First-principles data

Within DFT-PBEsol, Cl-site Br in a sheet of CdCl2 (substituted fraction x = 1/24) is found to have a substitution energy of 0.20 eV.
the GeSb2Te4 (10-11) surface [R-3m] (7.3-Å-thick slab) was studied in PET-MAD-S 1.6 (machine-learned potential), where its surface energy equals 0.21 J/m2.